DFT results

crystal; space group; case; functional; remark; result
Ti4CdAg; Pmmn, orthorhombic; -; r2SCAN; without LO-TO splitting; maximum zone-center phonon frequency (no LO-TO splitting) 282 1/cm
Cd2Hg2STe3; P3m1; -1% biaxial strain in the (0001) plane; r2SCAN; -; "a-axis lattice constant 4.486 angstrom; lattice parameter c 14.93 angstrom; theoretical density 6.640 g/cc; avg. NN distance rNN 2.722 angstrom; shortest Hg–X distance (X in the first shell) 2.678 angstrom; distance from mercury to the furthest atom in its first coordination sphere 2.847 angstrom"
Fe2CoNi2Ir7; Cmm2; -; HSE06; -; net spin moment 1.07 μB/atom
Mg2CdY3Cu3; Amm2, orthorhombic; -1.5% biaxial strain in the (001) plane; PBEsol; -; mean atomic volume 20.1 Å3/atom
Ti3V2N4; C2/m, monoclinic; -; PBEsol; -; mean atomic volume 9.8 Å3/atom
C22H12N2O2S; P-1, triclinic; at 1 GPa; AK13; doubtful; hole effective mass mh* harmonically averaged over directions 7.614 m_0
C6H2F4O2; P21/c; -; r2SCAN+D3(BJ); doubtful; mean atomic volume 10.4 Å3/atom
Zr5Cu2Al; I4/mmm, tetragonal; -; r2SCAN; -; E_f -0.21 eV per atom